First-principles data

Calculations on a magnesium substitutional on aluminum (Mg_Al) in scandium trialuminide (Al3Sc) (Pm-3m, No. 221) with RPBE on r2SCAN geometries (remark: not checked against measurements) yield a solution energy (against bulk Mg and bulk Al) of 0.45 eV. Calculations on an extra Cu atom in amorphous SiO2 of ordinary density, built by bond switching (charge 0, mean over cells' lowest sites) with r2SCAN+rVV10 on r2SCAN geometries (remark: not checked against measurements; the glass is a bond-switching model) yield a solution energy (against bulk Cu) of 3.54 eV and a solution energy (against a free Cu atom) of -0.59 eV. Calculations on one N2 molecule in densified amorphous SiO2 (at one cell's lowest site, centred 2.47 Å from the nearest atom of the undisturbed glass, closest contact N to O 2.67 Å) with r2SCAN+rVV10 (remark: not checked against measurements; the glass is a bond-switching model) yield a solution energy (from the free gas, negative if bound) of 0.27 eV and a zero-point correction to the solution energy of 0.05 eV. With rev-vdW-DF2 on r2SCAN+rVV10 geometries, we obtain for one Ne atom in sp²-bonded amorphous BN (min.-energy site, 1 cell, d(center–nearest atom) = 3.11 Å in pristine glass, min. contact d(Ne···B) = 3.11 Å) (remark: not checked against measurements; the glass is a bond-switching model) a solution energy (from the free gas, negative if bound) of -0.15 eV. Calculations on Pt on Co's site in CoSi2 (Fm-3m) (rich limits set by the pure elements or spontaneous vacancies, ignoring other compounds) with r²SCAN (remark: not checked against measurements) yield a solution energy (Co-rich, Pt from bulk Pt) of -0.19 eV and a solution energy (Si-rich, Pt from bulk Pt) of -1.42 eV. Calculations on an extra Hf atom in amorphous W2N (relaxed from the largest voids, mean over sites) with RPBE on r2SCAN geometries (remark: not checked against measurements; a learned potential made the glass) yield a solution energy (against bulk Hf) of -1.17 eV. With r2SCAN+rVV10 on rescaled r2SCAN geometries, we obtain for the V_Al–F complex in copper dialuminide (CuAl2) (I4/mcm, No. 140) (F neighboring 2 Al, incl. Al vacancy formation, μ_F from F2(g), μ_Al from pure Al) (remark: not checked against measurements) a solution energy (without zero-point energy) of -2.49 eV and a solution energy (with zero-point energy from r2SCAN) of -2.47 eV. Calculations on Ru interstitial in a-Y2Si2O7 (net charge +2, Fermi energy at midgap, cell average over ground-state sites) with PBEsol on r2SCAN geometries (remark: not checked against measurements; a learned potential made the glass) yield a solution energy (against bulk Ru) of 3.84 eV and a solution energy (against a free Ru atom) of -3.93 eV. Calculations on a molybdenum substitutional on silicon (Mo_Si) in tungsten silicide (WSi2) (I4/mmm, No. 139) (chemical potentials bounded by the elemental phases or spontaneous vacancy formation, competing compounds not considered) with PBEsol on r2SCAN geometries (remark: not checked against measurements; may not be converged with the cell's size) yield a solution energy (W-rich, Mo from bulk Mo) of 3.13 eV and a solution energy (Si-rich, Mo from bulk Mo) of 3.80 eV. With rev-vdW-DF2 on r2SCAN+rVV10 geometries, we obtain for one Ne atom in amorphous phase of Nb2O5 (min.-energy site, 1 cell, d(center–nearest atom) = 2.88 Å in pristine glass, min. contact d(Ne···O) = 2.89 Å) (remark: not checked against measurements; a learned potential made the glass) a solution energy (from the free gas, negative if bound) of -0.08 eV. Calculations on Cu interstitial in a-ZrSiO4 (net charge +2, Fermi energy at midgap, cell average over ground-state sites) with DD-PBE0 on r2SCAN geometries (remark: not checked against measurements; a learned potential made the glass) yield a solution energy (against a free Cu atom) of -2.91 eV. Calculations on interstitial F in Ru2Al3 (I4/mmm) (most stable site, F next to 3 Al and 1 Ru, F taken from F2 gas) with r2SCAN+rVV10 on rescaled r2SCAN geometries (remark: not checked against measurements) yield a solution energy (without zero-point energy) of -0.35 eV and a solution energy (with zero-point energy from r2SCAN) of -0.33 eV.